{"formula": "head-to-tail 90° domain boundary parallel to (101) in orthorhombic ZrO2 (space group Pca21)", "case": "a twin that exchanges a and c, by the operation (c,b,a)", "xc": "r2SCAN+rVV10", "mean Zr bond length inside a domain [angstrom]": 2.160, "average zirconium bond length at the domain wall [angstrom]": 2.170, "mean Zr bond length at the transition state for domain-wall motion [angstrom]": 2.191}